First-principles data

crystal	space group	case	theory	remark	result
Hg3Cd2Se5	I-4m2	-	DFT-HSE06	doubtful: it includes the strain energy of another functional's geometry	E_form -0.48 eV atom⁻¹
Cu7S5SeTe	R3m	at 3 GPa	DFT-r2SCAN	-	N(E) within ~0.4 eV of EF 0.718 states/eV per atom
Fe4USi4	I4/m	-	DFT-r2SCAN	not the ground state	total magnetic moment per atom 1.12 μ_B/atom
Al2B4As3PSb2	Cm	-1.5% uniaxial strain along [010]	DFT (LDA)	-	theoretical minimum vertical band gap 0.564 eV
LaYRh2In4	C2/m	at 4.5 GPa	DFT-r2SCAN	doubtful	shortest Rh–X distance (X in the first shell) 2.681 angstrom
TlLaSeTe	P-6m2	-	DFT-HSE06	-	theoretical minimum vertical band gap 2.692 eV
C2As2F12N2Te4	P21/c	at 0.5 GPa	r2SCAN+D3(BJ)	-	volume 17.9 Å3/atom
rhombohedral potassium niobium oxide	-	-4.5% biaxial strain in the (11-20) plane, other dimensions held	WC	doubtful	hole effective mass (harmonic mean over directions) 1.318 m_0
LaHI2	P63/mmc	-	vdW-DF	doubtful	electron effective mass 2.90 m_0
MnCo2PtNi4	P4/mmm	-	DFT-HSE06	-	N(E) within ~0.2 eV of EF 0.359 states/eV per atom; degree of spin polarisation around EF -56.93 %; maximum atom-resolved spin moment 3.966 μB
B2CSe	I-42d	on the lattice of B2CS	mBEEF	-	hole effective mass (harmonic mean over directions) 0.331 m_0
Sn2Co4LuLa3	Amm2	-	PBEsol+DMFT	-	theoretical band gap 0.00 eV